| Formula | Symmetry | Case | Functional | Average nearest-neighbor outward relaxation at the defect site [Å] | Largest displacement of a host atom [Å] |
|---|---|---|---|---|---|
| Ga5AlN3Sb3 | No. 8 | neutral Al-on-Sb antisite (Al_Sb) (site 2 of 2), 36-atom cell | HSE06 hybrid DFT | 0.066 | 0.602 |
| Ba2Pd6GaAs | R-3m | neutral Pd vacancy, 30-atom cell | r2SCAN meta-GGA | 0.050 | 0.240 |
| Al2Se3 | No. 109 | neutral Se vacancy (V_Se) (2-fold site), 30-atom cell | r2SCAN meta-GGA | -0.172 | 0.194 |
| La8Si5As | No. 82 | neutral La vacancy (V_La) (site 1 of 2), 28-atom cell | r2SCAN meta-GGA | 0.004 | 0.419 |
| Ga6AlAs7 | C2 | neutral Ga-on-As antisite (site 1 of 4), 56-atom cell | r2SCAN meta-GGA | -0.013 | 0.079 |
| SrLaCuTe3 | P-1 | neutral La-on-Sr antisite, 36-atom cell | r2SCAN meta-GGA | -0.048 | 0.083 |
| LaI2 | No. 8 | neutral I vacancy (V_I) (site 1 of 2), 36-atom cell | r2SCAN+D3(BJ) | -0.139 | 0.170 |
| Ga6N4PAs | No. 156 | neutral N vacancy (V_N) (site 2 of 4), 36-atom cell | r2SCAN meta-GGA | -0.026 | 0.287 |
| Hf4NbC2N3 | No. 12 | neutral N vacancy (V_N) (next to 4 Hf and 2 Nb), 30-atom cell | r2SCAN meta-GGA | 0.043 | 0.058 |
| Hf3TiS2Se6 | C2/m | neutral Se-on-S antisite, 36-atom cell | r2SCAN+D3(BJ) | 0.023 | 0.031 |
| MnCoP6 | C2/m | neutral P-on-Co antisite, 32-atom cell | r2SCAN meta-GGA | 0.160 | 0.172 |
| Ir3Cu | No. 12 | neutral Cu-on-Ir antisite (Cu_Ir) (next to 4 Cu and 8 Ir), 36-atom cell | r2SCAN meta-GGA | -0.004 | 0.025 |
| Nb12Al3Sn | Pmmm | neutral Nb vacancy (site 3 of 5), 32-atom cell | r2SCAN meta-GGA | 0.011 | 0.183 |
| LaPd2GaGe | No. 129 | neutral Pd vacancy (V_Pd) (5-fold site), 30-atom cell | r2SCAN meta-GGA | -0.160 | 0.229 |
| Hf5Sb3 | No. 69 | neutral Hf vacancy (V_Hf) (11-fold site), 32-atom cell | r2SCAN meta-GGA | -0.018 | 0.204 |
| In6P3As2Sb | No. 6 | neutral P vacancy (V_P) (site 3 of 3), 24-atom cell | r2SCAN meta-GGA | -0.203 | 0.676 |